DFT results

DFT-PBEsol predicts that the strontium zirconate (0 0 1) surface (C2/c) (thickness t = 8.3 Å) has a surface energy of 0.94 J/m².